Simulation summary

Calculations on GaSb (F-43m) (in tension along [110], other stresses relaxed) with RPBE yield a σ_true (tension, ε = 30%) of 7.32 GPa.

With r2SCAN, we obtain for W (Pm-3n) (A15 structure, in tension along [111], other stresses relaxed) a σ_true (tension, ε = 15%) of 30.3 GPa, a σ_true (tension, ε = 17.5%) of 31.0 GPa, a σ_true (tension, ε = 20%) of 30.6 GPa and a σ_true (tension, ε = 22.5%) of 30.3 GPa.

With RPBE, we obtain for a periodically ordered alloy containing 1 Mg_Ga per 8 Ga lattice sites in GaN (P63mc, #186) (wurtzite, charge-neutral Ga7MgN8 supercell, space group P3m1, uniaxial tension along [0001], other stress components relaxed) a σ_true (tension, ε = 13.8%) of 24.5 GPa and a σ_true (tension, ε = 15%) of 18.4 GPa.

With PBEsol, we obtain for HfC (Fm-3m) (in tension along [100], other stresses relaxed) (remark: past the first instability in r2SCAN) a σ_true (tension, ε = 10%) of 30.2 GPa, a σ_true (tension, ε = 12.5%) of 33.2 GPa, a σ_true (tension, ε = 15%) of 35.0 GPa, a σ_true (tension, ε = 17.5%) of 35.9 GPa, a σ_true (tension, ε = 20%) of 36.1 GPa and a σ_true (tension, ε = 22.5%) of 35.9 GPa.

With PBEsol, we obtain for cubic NbN (Fm-3m, #225) (stretched along [111] with all other stress components relaxed to a constant 8 GPa hydrostatic pressure, stress and strain in excess of their hydrostatic values) (remark: in r2SCAN the structure is unstable, or nearly so, even before it's strained) a σ_true (tension, ε = 57.5%) of 110.7 GPa and a σ_true (tension, ε = 60%) of 108.4 GPa.

With PBEsol, we obtain for cubic In2O3 (Ia-3, #206) (bixbyite-type, [111] tensile loading, all other stress components relaxed) a σ_true (tension, ε = 13.8%) of 13.8 GPa and a σ_true (tension, ε = 15%) of 13.4 GPa.

Calculations on tetragonal SiO2 (P42/mnm, #136) (rutile structure, uniaxial tensile stress along [001]) with PBEsol yield a σ_true (tension, ε = 1%) of 5.81 GPa, a σ_true (tension, ε = 2.5%) of 13.8 GPa, a σ_true (tension, ε = 5%) of 25.5 GPa, a σ_true (tension, ε = 7.5%) of 35.2 GPa, a σ_true (tension, ε = 10%) of 43.1 GPa and a σ_true (tension, ε = 12.5%) of 49.5 GPa.

Calculations on tetragonal RuO2 (P42/mnm, #136) (rutile structure, uniaxial tensile stress along [110]) with PBEsol yield a σ_true (tension, ε = 1%) of 4.37 GPa, a σ_true (tension, ε = 2.5%) of 10.4 GPa and a σ_true (tension, ε = 3.8%) of 14.8 GPa.